Calculated properties

Within EV93, Mg7HgO8 (Cmmm) is found to have a calculated band gap of 1.37 eV.